DFT results

According to r²SCAN, HfO2(100) surface (Pmn21, No. 31) (slab thickness = 6.8 Å) has an electron affinity of 1.86 eV. Experimentally, HfO2 (phase not stated) has an electron affinity of 2.7 eV.
At the r²SCAN level, AlAs2In2Sb(100) surface (I-4m2, No. 119) (slab thickness = 8.6 Å) shows an electron affinity of 3.88 eV.
At the r²SCAN+D3(BJ)-ATM level, a sheet of Pt3Se4Te2 (Cm) (1 layer) (remark: doubtful) shows an electron affinity of 3.98 eV.
At the HSE12 level, rutile O2Sn(101) surface (slab thickness = 5.3 Å) shows an electron affinity of 5.89 eV. Experiment gives O2Sn (P42/mnm) an electron affinity of 4.3 eV.
At the r²SCAN level, a free-standing 2D crystal of ReS4Zr (C2/m, No. 12) (2-layer stack) shows an electron affinity of 5.89 eV.
At the HSE06 level, Zn substituting for In in a sheet of InGeS3 (1 in 8) (remark: doubtful: the k-mesh, or the interpolation on it, may be too coarse) shows an electron affinity of 6.53 eV.
At the mBEEF level, SeZn(010) surface (Pmmn, No. 59) (slab thickness = 18.4 Å) shows an electron affinity of 3.92 eV. As measured, SeZn (F-43m) has an electron affinity of 4.09 eV (approximate value).
According to HSE06, CsF4Sb(100) surface (C2, No. 5) (slab thickness = 11.3 Å) has an electron affinity of 1.86 eV.
According to WC, CdSn2Te3(100) surface (I4/mmm, No. 139) (slab thickness = 4.4 Å) has an electron affinity of 4.03 eV.
At the r²SCAN+D3(BJ) level, a free-standing 2D crystal of C2FKO6Pb2 (P63/mmc, No. 194) (1-layer-thick film) shows an electron affinity of 1.73 eV.
At the r²SCAN+rVV10 level, Li3Ni2O6Sb(010) surface (C2/m, No. 12) (slab thickness = 13.4 Å) shows an electron affinity of 3.55 eV.
At the HSE06 level, BiCuF2S(110) surface (Cmcm, No. 63) (slab thickness = 14.7 Å) shows an electron affinity of 3.05 eV.